{"compound": "IrPd₃", "space_group": "Pm3̄m, no. 221", "method": "MS2", "formation energy from the elements [eV/atom]": 0.14}